Relaxed structures from a DFT study of the reaction Ti(CH3)Cl3* → TiCl3* + CH3* on Al-terminated Al3Ti(110) precovered with 7.1 CH3 per nm²

They can include metastable forms and reference structures, such as a clean host or a free molecule. Learned potentials proposed many of the starting structures, and made any amorphous part.

A slab (Al66C10H30Ti18), relaxed in rev-vdW-DF2 with the first 48 atoms held:
124
Lattice="10.842 0 0 -2.7105 12.9145 0 0 0 27.5" pbc="T T F"
Al 1.355 2.152 6
Al 4.066 2.152 6
Al 6.776 2.152 6
Al 9.487 2.152 6
Al -1.355 6.457 6
Al 1.355 6.457 6
Al 4.066 6.457 6
Al 6.776 6.457 6
Al -1.355 10.762 6
Al 1.355 10.762 6
Al 4.066 10.762 6
Al 6.776 10.762 6
Al 0 0 7.355
Ti 2.711 0 7.355
Al 5.421 0 7.355
Ti 8.132 0 7.355
Ti 0 4.305 7.355
Al 2.71 4.305 7.355
Ti 5.421 4.305 7.355
Al 8.132 4.305 7.355
Al 0 8.61 7.355
Ti 2.711 8.61 7.355
Al 5.421 8.61 7.355
Ti 8.131 8.61 7.355
Al 1.355 2.152 8.71
Al 4.066 2.152 8.71
Al 6.776 2.152 8.71
Al 9.487 2.152 8.71
Al -1.355 6.457 8.71
Al 1.355 6.457 8.71
Al 4.066 6.457 8.71
Al 6.776 6.457 8.71
Al -1.355 10.762 8.71
Al 1.355 10.762 8.71
Al 4.066 10.762 8.71
Al 6.776 10.762 8.71
Ti 0 0 10.066
Al 2.711 0 10.066
Ti 5.421 0 10.066
Al 8.132 0 10.066
Al 0 4.305 10.066
Ti 2.71 4.305 10.066
Al 5.421 4.305 10.066
Ti 8.132 4.305 10.066
Ti 0 8.61 10.066
Al 2.711 8.61 10.066
Ti 5.421 8.61 10.066
Al 8.131 8.61 10.066
Al 9.48 2.159 11.278
Al 4.084 6.441 11.325
Al 1.35 10.753 11.281
Al 1.355 2.134 11.45
Al 4.077 2.137 11.435
Al 6.779 2.18 11.448
Al 1.362 6.446 11.444
Al 4.055 10.781 11.448
Al 6.788 10.783 11.43
Al 9.454 6.441 11.456
Al 6.748 6.498 11.453
Al -1.339 10.722 11.465
Ti 8.144 0.045 12.703
Ti 0.001 4.267 12.696
Ti 2.699 8.604 12.712
Ti 0.02 12.88 12.715
Ti 5.409 4.303 12.793
Ti 8.106 8.611 12.842
Al 5.454 0.043 12.942
Al 8.122 4.339 12.897
Al 5.386 8.743 12.896
Al -2.672 12.877 12.914
Al 2.695 4.227 12.979
Al -0.014 8.484 13.015
Al 9.502 2.145 13.843
Al 1.359 10.75 13.838
Al 4.057 6.509 13.882
Al 6.764 6.495 14.104
Al 4.05 2.037 14.215
Al 6.748 10.907 14.185
Al 1.3 2.142 14.281
Al 6.845 2.151 14.26
Al -1.26 6.229 14.252
Al 1.432 6.407 14.287
Al -1.295 10.753 14.272
Al 4.005 10.759 14.27
H 5.233 4.28 15.099
C 5.231 5.38 15.307
H 7.902 8.717 15.28
C 7.187 7.897 15.512
H 6.24 8.37 15.814
H 4.319 5.548 15.917
H 6.052 5.553 16.028
C 6.851 11.524 16.112
C 4.143 1.573 16.182
C 7.294 2.387 16.218
C 9.403 5.73 16.199
C -0.882 10.493 16.234
C 0.937 2.18 16.267
C 1.716 6.578 16.285
H 0.023 9.873 16.349
C 3.701 10.63 16.26
H 7.764 12.117 16.268
H 5.99 12.174 16.322
H 3.291 0.928 16.438
H 5.062 1.012 16.399
H 8.269 2.883 16.35
H -0.67 4.969 16.409
H 8.427 5.276 16.43
H 7.629 7.375 16.373
H -0.085 2.516 16.502
H 2.668 7.077 16.529
H 2.77 10.087 16.485
H 1.075 1.186 16.718
H 7.359 1.402 16.709
H 0.916 7.195 16.722
H -0.688 11.461 16.722
H 3.63 11.632 16.713
H 4.115 2.458 16.838
H 1.635 2.878 16.758
H 6.542 2.986 16.754
H 1.694 5.596 16.783
H -1.701 9.992 16.773
H 4.528 10.094 16.752
H 6.846 10.694 16.835
H -1.275 6.574 16.887
